Simulation summary

We ran PBEsol on Mo2RuAl (P4mm) (on the lattice of Mo2RuCu) and found that its average DOS within approximately ±0.2 eV of the Fermi level is 0.761 states/eV per atom, its mean Fermi velocity ⟨v_F⟩ is 3.361 10⁵ m/s, its intraband plasma frequency ω_p (isotropic average) is 4.624 eV, its Drude ħω_p (ab-plane component) is 4.611 eV, its Drude plasma energy ħω_p along the c axis is 4.651 eV and its (ρλ)_avg over directions is 10.23 10⁻¹⁶ Ω m².
We ran r2SCAN+SOC on Ag3Si (P63/mmc) and found that its average DOS within approximately ±0.2 eV of the Fermi level is 0.269 states/eV per atom.